Simulation summary

Formula; Symmetry; System; Functional; Remark; Substitution energy [eV]
TiMoSiGe; Pmm2, #25; substitutional aluminum on the germanium site, 1 out of 8; LDA; doubtful: it includes the strain energy of another functional's geometry; 0.2
CaAg5F8; I-4, #82; substitutional copper on the silver site (4-fold site), 1 out of 10; r²SCAN; doubtful: it includes the strain energy of another functional's geometry; -1.4
TaSn2; P3_212, #153; substitutional arsenic on the tin site, 1 out of 18; PET-OMat-S (machine-learned potential); -; -0.1
Mg2Pb3S5; C2/m, #12; substitutional bismuth on the magnesium site, 1 out of 6; r²SCAN; -; 3.0
Ba2LaTaO6; R-3, #148; substitutional iron on the tantalum site, 1 out of 4; PBEsol; -; 6.9
NbNi2Sn; Fm-3m, #225; substitutional indium on the tin site, 1 out of 8; WC; doubtful: it includes the strain energy of another functional's geometry; -0.1
Ti5Ir3; P4/mmm; Mg substituting for Ti (site 3 of 3), 1 in 20; r²SCAN; -; 1.4
Cd2SSe; Pmm2, #25; substitutional indium on the cadmium site (site 5 of 6), 1 out of 16; r²SCAN; -; 0.9
Ta2NbIn2S6; C2; Cl substituting for S, 1 in 18; PET-OMAD-S (machine-learned potential); -; 0.1
Heusler TiCo2Al; Fm-3m, #225; substitutional niobium on the aluminum site, 1 out of 8; r²SCAN; -; 1.6
Ni5CuGe2; Pbam, #55; substitutional bismuth on the germanium site, 1 out of 8; HSE06; -; 1.9
Mg3Nb6O11; P-3m1, #164; substitutional gallium on the magnesium site (4-fold site), 1 out of 6; SevenNet-l3i5+D3(BJ) (machine-learned potential); -; 2.7